First-principles data

a parallel bilayer of CdI2-type ZnCl2 on HfS2 midway between AbC AbC and AbC BcA stacking (sites lettered from the bottom, anions in capitals, strained to a common lattice) was studied in optB86b-vdW (remark: not checked against measurements), where its relative stacking energy (AbC AbC taken as zero) equals 16.00 meV per unit cell, its vertical separation between the closest atomic planes of neighboring layers equals 3.147 angstrom and its potential step ΔV (upper minus lower vacuum) equals 72.8 mV.
Within HSE06 on r²SCAN geometries, an In atom (bonded to 6 O; 3.27 Å from the defect) at an O vacancy (charge 0; the missing O was bonded to 4 Zn; nearest metals Zn at 1.5 Å, Zn at 1.6 Å, Zn at 1.7 Å, Zn at 2.9 Å and Zn at 3.2 Å) in a-In–Ga–Zn–O with cation ratio In:Ga:Zn = 5:1:6 (remark: such values missed their lab check, which had only other elements; a learned potential made the glass) is found to have an indium-115 quadrupolar coupling C_Q of 331 MHz.
Within r²SCAN+rVV10, the ligand transfer O* + BBr3 → O-BBr2* + Br*, which hands Br to a top Hf atom (originally bonded to 6 O) on bare ($\bar{1}$11) surface of monoclinic HfO$_2$ (1.31 nm² cell) is found to have a ZPE(TS) − ZPE(adsorbed state) of 0.00 eV.
Si–Si bond rupture in aqueous medium with F⁻ as the etching species (silicon represented by the cluster Si(SiH$_3$)F$_2$–SiH$_3$) (2 further explicit waters, etchant at 1 mol/L, associative path) was studied in ωB97M-V/SMD//B3LYP-D4 (remark: this method missed its lab check), where its electronic energy of the product complex relative to the isolated reactants equals -200.7 kJ mol⁻¹.
Within PBEsol, grain-boundary Y in bcc Mo, S3 (112)[1$\bar{1}$0] symmetric tilt boundary (one solute atom per 0.73 nm²) (remark: only its sign in r2SCAN was checked against measurements) is found to have a change in Griffith work of interfacial separation per solute atom (Rice-Wang, negative if embrittling), solute at the energetically preferred site on either fracture surface of -2.76 eV.
Within PBEsol, the band of the torsion of OH bonded to Si (one mode per cell) at the reacting site after the step O-HfCl3* + MeNH2 → O-HfCl2(NHMe)* + HCl (earlier: HfCl4 binds at O-H and loses Cl as HCl) on α-cristobalite SiO2(101) with 4.9 single silanols per nm² (1.6 nm² cell) (remark: not checked against measurements; another conformer than in r2SCAN+rVV10; the product may have lower forms; rough, from few k-points) is found to have an in-plane IR intensity per cell (x + y) of 29 km/mol.
Within r²SCAN ΔSCF on r²SCAN+rVV10 geometries, a C atom (in C10H8Mg; bonded to H, 2 C and Mg; one of 5 alike) of reacted MgCp2 (split into C10H8Mg (on Ta) and 2 × H (on Ta)) on bare Ta(110) (coverage 0.81 per nm²) (remark: not checked against measurements; other products may be lower) is found to have a core-level C 1s binding-energy shift (relative to C bonded to H, 2 C and Mg in gaseous MgCp2, after adding the adsorbate-free surface's work function) of -0.66 eV, an initial-state part of the C 1s shift (relative to C bonded to H, 2 C and Mg in gaseous MgCp2, after adding the adsorbate-free surface's work function) of 1.68 eV and a final-state (screening) part of the C 1s shift (relative to C bonded to H, 2 C and Mg in gaseous MgCp2, after adding the adsorbate-free surface's work function) of -2.34 eV.
Within harmonic transition-state theory on optB88-vdW//rev-vdW-DF2, SiH$_3$Cl* → SiH$_3$* + Cl* on Si-terminated tetragonal WSi$_2$(112) with 8.0 Cl/nm² preadsorbed (1.24 nm² cell) (remark: the same calculation in rev-vdW-DF2 missed its lab check on clean surfaces' barriers; the surface itself rearranges; the layer has a lower arrangement that the search missed; may include a further rebuilding of the surface) is found to have a 200 °C forward rate constant, log10(k/s⁻¹) of -12.2, a 300 °C forward rate constant, log10(k/s⁻¹) of -8.1 and a 400 °C forward rate constant, log10(k/s⁻¹) of -5.2.
A C atom (bonded to H, O and 2 C; one of 3 alike) of intact adsorbed Al(OiPr)3 on hydroxylated α-Al2O3(0001), with 15.3 bridging OH per nm² (coverage 0.73 per nm²) was studied in HSE06 ΔSCF on r²SCAN+rVV10 geometries (remark: its lab check passed, but had no case like this), where its C 1s BE (vs. E$_{vac}$ of the adsorbate-free surface, one-point calibration to experiment) equals 290.89 eV.
The band of the bend of OH bonded to Al, Ga and In (the higher in wavenumber of 2 such; one mode per cell) at the reacting site after the step O-H* + O-AlMe2* → (O)2AlMe* + CH4 (earlier: AlMe3 monomer binds at O-H and loses Me as CH4) on a-InGaZnO$_4$ with 6.9 surface OH sites per nm² (1.2 nm² cell) was studied in rev-vdW-DF2 (remark: such values missed their lab check in r2SCAN+rVV10; one small patch, and a learned potential made the glass; the product may have lower forms), where its band position (harmonic approximation) equals 1139 1/cm.
Within ωB97M-V//ωB97X-D3(BJ), the gas-phase dissociation TeH(NEt2) → TeH + NEt2 (remark: not checked against measurements) is found to have a BDE at 0 K of 1.58 eV.
Substitutional Se next to substitutional Ga in diamond cubic Si in Fd$\bar{3}$m, #227 (charge 0, spin 1/2, about C3v symmetry, nucleus: Si with 4 Si at 2.35 to 2.36 Å, 3.86 Å from the atom with the most spin, mean of 3 alike) was studied in PBEsol on HSE06 geometries (remark: probably depends on the cell's size), where its net spin within the atom's Voronoi cell equals 0.009 electrons.